Calculated properties

FE Hf0.5Zr0.5O2(111) (Pca2_1) between (111)-oriented iridium plates with no voltage across them (6 cation planes thick, ordered alloy, fcc Ir strained to fit the film, abrupt single-domain model, polarization counted from cubic fluorite, with 1/2 H added for each outermost cation at its top interface, at the bottom electrode) was studied in r2SCAN+rVV10 (remark: this method missed its lab check; includes any change in the interface's bonding), where its change in the electron barrier on polarization switching (pointing away from the electrode minus toward it) equals -0.19 eV and its effective screening length equals -0.025 Å.
a shorted MIM capacitor with a wurtzite Al0.67Sc0.33N(0001) dielectric and Mo(110) electrodes (8 cation planes thick, ordered alloy with zigzag chains of the rarer cation, bcc Mo strained to fit the film, abrupt single-domain model, with 1/3 N removed for each outermost cation at its top interface, at the bottom electrode) was studied in PBEsol on r2SCAN+rVV10 geometries (remark: the same calculation in r2SCAN+rVV10 missed its lab check; includes any change in the interface's bonding), where its change in the electron barrier on polarization switching (pointing away from the electrode minus toward it) equals -0.35 eV.
Within RPBE on r2SCAN+rVV10 geometries, a shorted capacitor of polar (Pca21) Hf0.5Zr0.5O2 (001) on Ti-ended TiN(111) and under Ta(110) (8 cation planes thick, ordered alloy, rock-salt TiN and bcc Ta strained to fit the film, abrupt single-domain model, polarization counted from cubic fluorite, at the top electrode) (remark: the same calculation in r2SCAN+rVV10 missed its lab check; includes any change in the interface's bonding) is found to have a change in the electron barrier on polarization switching (pointing away from the electrode minus toward it) of -0.61 eV.
a shorted FeCAP made of (001)-oriented Pca21 Hf0.5Zr0.5O2 and W(110) electrodes (8 cation planes thick, ordered alloy, bcc W strained to fit the film, abrupt single-domain model, polarization counted from cubic fluorite, with 1/6 O added for each outermost cation at its top interface, at the bottom electrode) was studied in TASK on r2SCAN+rVV10 geometries (remark: the same calculation in r2SCAN+rVV10 missed its lab check; includes any change in the interface's bonding), where its change in the electron barrier on polarization switching (pointing away from the electrode minus toward it) equals -0.49 eV.
a shorted FeCAP made of (001)-oriented Pca21 HfO2 and Mo(110) electrodes (8 cation planes thick, bcc Mo strained to fit the film, abrupt single-domain model, polarization counted from cubic fluorite, with 1/2 O removed for each outermost cation at its top interface, at the bottom electrode) was studied in PBEsol on r2SCAN+rVV10 geometries (remark: the same calculation in r2SCAN+rVV10 missed its lab check; includes any change in the interface's bonding), where its change in the electron barrier on polarization switching (pointing away from the electrode minus toward it) equals -0.67 eV.
a shorted capacitor of polar (Pca21) Hf0.5Zr0.5O2 (001) between Ti-ended TiN(111) electrodes (8 cation planes thick, ordered alloy, rock-salt TiN strained to fit the film, abrupt single-domain model, polarization counted from cubic fluorite, with Zr in place of all the outermost cations at its top interface, at the top electrode) was studied in PBEsol on r2SCAN+rVV10 geometries (remark: the same calculation in r2SCAN+rVV10 missed its lab check; electrons in the film probably pin an interface's barrier; includes any change in the interface's bonding), where its change in the electron barrier on polarization switching (pointing away from the electrode minus toward it) equals 0.52 eV.
a shorted FeCAP made of (001)-oriented Pca21 ZrO2 and W(110) electrodes (8 cation planes thick, bcc W strained to fit the film, abrupt single-domain model, polarization counted from cubic fluorite, with 1/2 H added for each outermost cation at its top interface, at the top electrode) was studied in TASK on r2SCAN+rVV10 geometries (remark: the same calculation in r2SCAN+rVV10 missed its lab check; includes any change in the interface's bonding), where its change in the electron barrier on polarization switching (pointing away from the electrode minus toward it) equals -0.18 eV.
a shorted MIM capacitor with a wurtzite AlN(0001) dielectric and Ni(001) electrodes (8 cation layers thick, fcc Ni strained to match the film, abrupt interfaces, single domain) was studied in PBEsol with a finer k-mesh on r2SCAN+rVV10 geometries (remark: the same calculation in r2SCAN+rVV10 missed its lab check; the electrode is strained by up to 5.8%; includes any change in the interface's bonding), where its change in the electron barrier on polarization switching (pointing away from the electrode minus toward it) equals -0.11 eV.
Within PBEsol with a finer k-mesh on r2SCAN+rVV10 geometries, a shorted parallel-plate capacitor made of (0001)-oriented WZ Al0.67Sc0.33N and (111)-oriented, titanium-terminated TiN electrodes (8 cation planes thick, ordered alloy with zigzag chains of the rarer cation, rock-salt TiN strained to fit the film, abrupt single-domain model, with Mo in place of the metal of the electrode's first plane at its top interface, at the bottom electrode) (remark: the same calculation in r2SCAN+rVV10 missed its lab check; the electrode is strained by up to 5.6%; an electrode reconstructed; includes any change in the interface's bonding) is found to have a change in the electron barrier on polarization switching (pointing away from the electrode minus toward it) of -0.92 eV.
Within LDA on r2SCAN+rVV10 geometries, a short-circuited RuAl(110)/Hf0.5Zr0.5O2(001)/RuAl(110) capacitor with a ferroelectric Pca2_1 film (8 cation planes thick, ordered alloy, CsCl-type RuAl strained to fit the film, abrupt single-domain model, polarization counted from cubic fluorite, with 1/2 O removed and 1/2 F added for each outermost cation at its top interface, at the top electrode) (remark: the same calculation in r2SCAN+rVV10 missed its lab check; includes any change in the interface's bonding) is found to have a change in the electron barrier on polarization switching (pointing away from the electrode minus toward it) of -0.67 eV.
Within RPBE on r2SCAN+rVV10 geometries, a shorted MIM capacitor with a wurtzite Al0.67Sc0.33N(0001) dielectric and Pt(111) electrodes (8 cation planes thick, ordered alloy with zigzag chains of the rarer cation, fcc Pt strained to fit the film, abrupt single-domain model, with Nb in place of the metal of the electrode's first plane at its top interface, at the bottom electrode) (remark: the same calculation in r2SCAN+rVV10 missed its lab check; an electrode reconstructed; includes any change in the interface's bonding) is found to have a change in the electron barrier on polarization switching (pointing away from the electrode minus toward it) of -0.42 eV.
Within PBEsol on r2SCAN+rVV10 geometries, a shorted metal-ferroelectric-metal structure of Pca2_1 ZrO2(001) with Ti-terminated TiN(111) as top and bottom electrodes (8 cation planes thick, rock-salt TiN strained to fit the film, abrupt single-domain model, polarization counted from cubic fluorite, with 1 O removed for each outermost cation at its top interface, at the top electrode) (remark: the same calculation in r2SCAN+rVV10 missed its lab check; a band edge is near the Fermi level in r2SCAN+rVV10, so carriers may spill into the film; electrons in the film probably pin an interface's barrier; includes any change in the interface's bonding) is found to have a change in the electron barrier on polarization switching (pointing away from the electrode minus toward it) of 0.77 eV.
Within LDA on r2SCAN+rVV10 geometries, a Pca2_1 Hf0.5Zr0.5O2(001) ferroelectric capacitor with Si-terminated CoSi2(001) electrodes under short-circuit boundary conditions (t = 10 cation layers, ordered alloy, fluorite CoSi2 strain-matched to the film, abrupt monodomain model, P = 0 for cubic fluorite) (remark: the same calculation in r2SCAN+rVV10 missed its lab check; the electrode is strained by up to 5.1%; includes any change in the interface's bonding) is found to have a change in the electron barrier on polarization switching (pointing away from the electrode minus toward it) of -0.04 eV.
Within PBEsol on r2SCAN+rVV10 geometries, a shorted FeCAP made of (001)-oriented Pca21 Hf0.5Zr0.5O2 and Mo(110) electrodes (8 cation planes thick, ordered alloy, bcc Mo strained to fit the film, abrupt single-domain model, polarization counted from cubic fluorite, with Al in place of all the outermost cations and 1/2 O removed for each outermost cation at its top interface, at the bottom electrode) (remark: the same calculation in r2SCAN+rVV10 missed its lab check; includes any change in the interface's bonding) is found to have a change in the electron barrier on polarization switching (pointing away from the electrode minus toward it) of -0.01 eV.
Within PBEsol with a finer k-mesh on r2SCAN+rVV10 geometries, a shorted capacitor of tetragonal (P4mm) PbZr0.5Ti0.5O3 (001) between Al(001) electrodes (16 cation planes thick, ending in (Zr,Ti)O2 below and PbO above, ordered alloy, fcc Al strained to fit the film, abrupt single-domain model, at the top electrode) (remark: the same calculation in r2SCAN+rVV10 missed its lab check; an electrode reconstructed; carriers spilled into the film in r2SCAN+rVV10, so barriers and fields reflect a pinned band edge, not the interface; includes any change in the interface's bonding) is found to have a change in the electron barrier on polarization switching (pointing away from the electrode minus toward it) of 0.31 eV.
Within r2SCAN+rVV10, FE Hf0.5Zr0.5O2(111) (Pca2_1) between (111)-oriented rhodium plates with no voltage across them (6 cation planes thick, ordered alloy, fcc Rh strained to fit the film, abrupt single-domain model, polarization counted from cubic fluorite, with 1/2 H added for each outermost cation at its top interface, at the bottom electrode) (remark: this method missed its lab check; includes any change in the interface's bonding) is found to have a change in the electron barrier on polarization switching (pointing away from the electrode minus toward it) of -0.12 eV and an effective screening length of -0.017 Å.
a shorted capacitor of polar (Pca21) Hf0.5Zr0.5O2 (001) between O-ended IrO2(100) electrodes (8 cation planes thick, ordered alloy, rutile IrO2 strained to fit the film, abrupt single-domain model, polarization counted from cubic fluorite, with 1/2 O removed and 1/2 F added for each outermost cation at its top interface, at the bottom electrode) was studied in PBEsol with a finer k-mesh on r2SCAN+rVV10 geometries (remark: the same calculation in r2SCAN+rVV10 missed its lab check; an electrode reconstructed; includes any change in the interface's bonding), where its change in the electron barrier on polarization switching (pointing away from the electrode minus toward it) equals 1.92 eV.
Within r2SCAN+rVV10, a tetragonal P4mm PbTiO3(001) slab between two VN(001) contacts held at the same potential (16 cation planes thick, ending in TiO2 below and PbO above, rock-salt VN strained to fit the film, abrupt single-domain model, at the top electrode) (remark: this method missed its lab check; the electrode is strained by up to 5.3%; sensitive to spin; carriers spilled into the film in r2SCAN+rVV10, so barriers and fields reflect a pinned band edge, not the interface; electrons in the film probably pin an interface's barrier; sensitive to the k-mesh; includes any change in the interface's bonding) is found to have a change in the electron barrier on polarization switching (pointing away from the electrode minus toward it) of -0.06 eV.
Within PBEsol on r2SCAN+rVV10 geometries, a short-circuited IrO2(110)/P4mm-PbTiO3(001)/IrO2(110) heterostructure with O-terminated IrO2 at both interfaces (11 cation planes thick, ending in TiO2, rutile IrO2 strained to fit the film, abrupt single-domain model) (remark: the same calculation in r2SCAN+rVV10 missed its lab check; an electrode reconstructed; a band edge is near the Fermi level in r2SCAN+rVV10, so carriers may spill into the film; includes any change in the interface's bonding) is found to have a change in the electron barrier on polarization switching (pointing away from the electrode minus toward it) of 0.44 eV.
Within PBEsol on r2SCAN+rVV10 geometries, a shorted metal-ferroelectric-metal structure of Pca2_1 HfO2(001) with C-terminated TiC(111) as top and bottom electrodes (8 cation planes thick, rock-salt TiC strained to fit the film, single domain, polarization counted from cubic fluorite) (remark: the same calculation in r2SCAN+rVV10 missed its lab check; an electrode reconstructed; an interface reacted; includes any change in the interface's bonding) is found to have a change in the electron barrier on polarization switching (pointing away from the electrode minus toward it) of -1.13 eV.
a shorted FeCAP made of (001)-oriented Pca21 HfO2 and W(110) electrodes (8 cation planes thick, bcc W strained to fit the film, abrupt single-domain model, polarization counted from cubic fluorite, with 1/2 O removed and 1/2 N added for each outermost cation at its top interface, at the bottom electrode) was studied in TASK on r2SCAN+rVV10 geometries (remark: the same calculation in r2SCAN+rVV10 missed its lab check; includes any change in the interface's bonding), where its change in the electron barrier on polarization switching (pointing away from the electrode minus toward it) equals -0.69 eV.
a shorted capacitor of polar (Pca21) Hf0.5Zr0.5O2 (001) on Ti-ended TiN(111) and under RuAl(110) (8 cation planes thick, ordered alloy, rock-salt TiN and CsCl-type RuAl strained to fit the film, abrupt single-domain model, polarization counted from cubic fluorite, at the bottom electrode) was studied in PBEsol on r2SCAN+rVV10 geometries (remark: the same calculation in r2SCAN+rVV10 missed its lab check; includes any change in the interface's bonding), where its change in the electron barrier on polarization switching (pointing away from the electrode minus toward it) equals 0.55 eV.
a shorted capacitor of polar (Pca21) Hf0.5Zr0.5O2 (001) between Ta-ended TaN(111) electrodes (8 cation planes thick, ordered alloy, rock-salt TaN strained to fit the film, abrupt single-domain model, polarization counted from cubic fluorite, with 1/2 F added for each outermost cation at its top interface, at the top electrode) was studied in spin-polarized r2SCAN+rVV10 on geometries relaxed without spin (remark: the same calculation in r2SCAN+rVV10 missed its lab check; an electrode reconstructed; includes any change in the interface's bonding), where its change in the electron barrier on polarization switching (pointing away from the electrode minus toward it) equals 0.57 eV.
Within LDA on r2SCAN+rVV10 geometries, a shorted capacitor of polar (Pca21) Hf0.5Zr0.5O2 (001) on Ti-ended TiN(111) and under Pd(111) (8 cation planes thick, ordered alloy, rock-salt TiN and fcc Pd strained to fit the film, abrupt single-domain model, polarization counted from cubic fluorite, at the bottom electrode) (remark: the same calculation in r2SCAN+rVV10 missed its lab check; the top electrode is strained by up to 5.4%; includes any change in the interface's bonding) is found to have a change in the electron barrier on polarization switching (pointing away from the electrode minus toward it) of 0.69 eV.